First-principles data

| Formula | Space group | Case | Theory | Remark | Result |
|---|---|---|---|---|---|
| In2GeSe | I-42d | at 300 K | r2SCAN+rVV10 | - | lattice thermal conductivity κ_L 6.4 W/mK; lattice contribution to thermal conductivity in the isotopically pure limit 6.5 W/mK; phonon thermal conductivity κ_ph in grains of size 100 nm 3.1 W/mK; lattice thermal diffusivity 4.7 mm²/s; constant-volume volumetric heat capacity ρc_v 1.36 MJ/(m³ K); anharmonic phonon linewidth as a percentage of phonon frequency (weighted by heat capacity) 1.6 |
| TiIrZnAl | F-43m | at T = 600 K | DFT-r2SCAN | - | lattice thermal conductivity κ_L 3.6 W/mK; lattice contribution to thermal conductivity in the isotopically pure limit 3.6 W/mK; phonon thermal conductivity κ_ph in grains of size 100 nm 3.1 W/mK; lattice thermal diffusivity 1.3 mm²/s; constant-volume volumetric heat capacity ρc_v 2.83 MJ/(m³ K); anharmonic phonon linewidth as a percentage of phonon frequency (weighted by heat capacity) 3.5 |
| Pt2Al | Pnma | at 600 K | DFT-r2SCAN | metallic, and in good metals electrons carry most of the heat; the lattice part leaves out scattering by electrons, so may be too high | lattice thermal conductivity κ_L 1.3 W/mK; lattice contribution to thermal conductivity in the isotopically pure limit 1.3 W/mK; phonon thermal conductivity κ_ph in grains of size 100 nm 1.1 W/mK; lattice thermal diffusivity 0.45 mm²/s; constant-volume volumetric heat capacity ρc_v 2.79 MJ/(m³ K); anharmonic phonon linewidth as a percentage of phonon frequency (weighted by heat capacity) 6.0 |
| ordered HgGeAs0.5P1.5 | C2 | at T = 600 K | DFT-r2SCAN | - | lattice thermal conductivity along the a axis 0.90 W/mK; lattice thermal conductivity along the b axis 0.78 W/mK; phonon thermal conductivity parallel to c 0.91 W/mK |
| scheelite-type thorium germanate | - | at T = 300 K | DFT-r2SCAN | - | lattice thermal conductivity along the a axis 9.2 W/mK; lattice thermal conductivity along the b axis 9.2 W/mK; phonon thermal conductivity parallel to c 7.6 W/mK |
| Mo6Co7 | R-3m | at 300 K | DFT-r2SCAN | metallic, and in good metals electrons carry most of the heat; the lattice part leaves out scattering by electrons, so may be too high | lattice thermal conductivity along the a axis 12 W/mK; lattice thermal conductivity along the b axis 12 W/mK; phonon thermal conductivity parallel to c 10 W/mK |
| monoclinic iron phosphate | - | at T = 300 K | r2SCAN+U | - | lattice thermal conductivity along the a axis 2.4 W/mK; lattice thermal conductivity along the b axis 2.4 W/mK; phonon thermal conductivity parallel to c 2.8 W/mK |
| Al2BiSb | I-42d | at T = 300 K | r2SCAN+rVV10 | - | lattice thermal conductivity κ_L 18 W/mK; lattice contribution to thermal conductivity in the isotopically pure limit 18 W/mK; phonon thermal conductivity κ_ph in grains of size 100 nm 6.2 W/mK; lattice thermal diffusivity 15 mm²/s; constant-volume volumetric heat capacity ρc_v 1.25 MJ/(m³ K); anharmonic phonon linewidth as a percentage of phonon frequency (weighted by heat capacity) 0.27 |